Computed values

| crystal | system | functional | remark | Zn 2p3/2 binding energy shift relative to the substrate peak [eV] | Zn 2p3/2 initial-state shift vs. the substrate line [eV] |
|---|---|---|---|---|---|
| ZnO(0001) (wurtzite, hydroxylated, 5.6 bridging OH/nm²) | surface Zn atom (bonded to 4 O; 1.4 Å below the adsorbate-free surface's top heavy atom) beside the adsorbed product of the step OH* + NH3 → NH2* + H2O, coverage 0.92 per nm² | r2SCAN ΔSCF on r2SCAN+rVV10 geometries | the slab has an unscreened polarization field; the slab's own field lowers the top's lines by roughly 0.2 eV against the substrate's; the product may have lower forms | 0.70 | 0.51 |